Simulation summary

Task: estimate the BLYP result for a Sn substitutional on In in Cu3Au-type Ni3In (1 of 8 replaced) (remark: doubtful: it includes the strain energy of another functional's geometry).
Answer: substitution energy -0.15 eV

Task: estimate the rev-vdW-DF2 result for NbPd8 [I4/mmm].
Answer: density of states within about 0.2 eV of the Fermi level 0.822 states/eV per atom

Task: estimate the r2SCAN+rVV10 result for D022 TaAl3.
Answer: density of states within about 0.4 eV of the Fermi level 0.157 states/eV per atom

Q: What does vdW-DF-C09 give for a neutral P-on-Al antisite (site 1 of 6) in Al3NP2 [P3m1] (48-atom cell)?
A: The theoretical gap between filled and empty levels is 0.000 eV.

Q: What does WC give for a freestanding sheet of Nb2RhS6 [C2/m] (2L)?
A: The work function is 6.02 eV.

Q: What does TASK give for a freestanding sheet of FeMoO4Cl [P4/nmm] (1 ML) (remark: not the ground state)?
A: The largest spin moment on one atom is 4.165 μB.

Task: estimate the HSE06 result for TaVCo [P4/nbm].
Answer: density of states within about 0.4 eV of the Fermi level 0.678 states/eV per atom

Q: What does PBEsol give for a Hf substitutional on Y in YNiAl5 [P4/mmm] (1 of 4 replaced)?
A: The density of states within about 0.4 eV of the Fermi level is 0.331 states/eV per atom.

Task: estimate the vdW-DF result for Ti2AgAl3 [P3m1].
Answer: density of states within about 0.4 eV of the Fermi level 0.720 states/eV per atom

Q: What does r2SCAN+rVV10 give for the (001) face of Co5Se8 [F-43m] (d_slab = 14.5 Å)?
A: The work function is 5.17 eV.

Q: What does r2SCAN give for La4Y4SnGe3O2 [Amm2]?
A: The mean distance from Ge to its 9 nearest neighbours is 3.231 Å.

Q: What does HSE06 give for a neutral F vacancy (site 2 of 2) in KBaVF6 [P3m1] (27-atom cell, from the pure elements) (remark: doubtful: it includes the strain energy of another functional's geometry)?
A: The formation energy is 5.62 eV.